Calculated properties

Crystal	Space group	System	Method	Remark	Vacancy-induced Δμ_tot [μB]
tetragonal Ag2SiP2	#122	neutral Ag vacancy	r2SCAN	-	0.00
RbMnO2	P-1	neutral O vacancy	r2SCAN	-	0.00
orthorhombic niobium platinum germanide NbPtGe	#62	neutral Nb vacancy	PBEsol	-	0.00
cubic dysprosium(III) oxide	-	neutral O vacancy	r2SCAN	4f moments left out	0.00
trigonal Cd5TeSe4	#156	neutral Se vacancy	r2SCAN+rVV10	-	0.00
GdAuGa2	Cmcm	neutral Au vacancy	r2SCAN	-	0.18
cubic Sc-Rh compound ScRh3	#221	neutral Rh vacancy	r2SCAN	-	0.00
Ag2MgSiSe4	I-42m	neutral Ag vacancy	r2SCAN+rVV10	-	0.00
monoclinic zinc cobalt oxide Zn2Co3O8	#12	neutral O vacancy	r2SCAN	-	-2
orthorhombic Ba-Pt-Zn compound Ba3PtZn2	#62	neutral Pt vacancy	r2SCAN	-	0.11
cubic SrMn7O12	-	neutral O vacancy	r2SCAN	-	2
tetragonal silver zinc indium telluride AgZn2InTe4	#82	neutral Ag vacancy	r2SCAN+rVV10	-	0.00
monoclinic yttrium copper telluride YCuTe2	#10	neutral Cu vacancy	r2SCAN+rVV10	-	0.00
Sr2Ti2O5	P4/mmm	neutral O vacancy	r2SCAN	-	0.01
tetragonal Ti-Mn-Al compound TiMn2Al5	#139	neutral Ti vacancy	r2SCAN	-	0.46
hexagonal Na-Pd-Sn compound NaPd6Sn4	#187	neutral Sn vacancy	r2SCAN	-	0.00
Sr6Rh5O15	R32	neutral O vacancy	r2SCAN	-	2
stannite Cu2CdSiTe4	I-42m	neutral Cd vacancy	r2SCAN+rVV10	-	0.00
orthorhombic Ni2VO2(BO3)	#18	neutral O vacancy	r2SCAN+U	-	0.00
CuCrTeO6	P42nm	neutral Cr vacancy	r2SCAN+U	-	-6
orthorhombic zirconium tin oxide ZrSnO4	#65	neutral O vacancy	HSE06	-	0.00
orthorhombic scandium tantalum nitride Sc3TaN4	#65	neutral N vacancy	r2SCAN	-	0.00
BaSrTi2O6	I4mm	neutral O vacancy	r2SCAN	-	0.00
cubic cadmium zinc telluride CdZn3Te4	#215	neutral Te vacancy	r2SCAN+rVV10	-	0.00